DFT results

Ge3La2Mg6(10-10) in P-62m, 21.3 Å film; PBEsol; surface formation energy: 1.0 J m-2